DFT results

aminated monoclinic HfO2(001) with 3.8 × 10¹⁴ cm⁻² bridging NH2 and 3.8 × 10¹⁴ cm⁻² bridging OH, C atom (in CHO2; bonded to H and 2 O) of reacted HCOOH (split into CHO2 (on Hf) and H (on N)), adsorbed at an areal density of 0.95/nm² by PBEsol ΔSCF on r2SCAN+rVV10 geometries (remark: its lab check passed, but had no case like this; the surface is metastable, as it has a lower form; other products may be lower; less sure, as electrons probably drifted into a level that the hole pulls down) → core-level C 1s binding energy (from the vacuum level of the adsorbate-free surface, calibrated to one measured line) 293.28 eV